DFT results

* ordered W0.5Mo0.5Te0.5SSe0.5, 2D slab: PBEsol alloy formation energy referenced to the corresponding WMoS3Se and WMoTe3Se sheets 26.45 meV per atom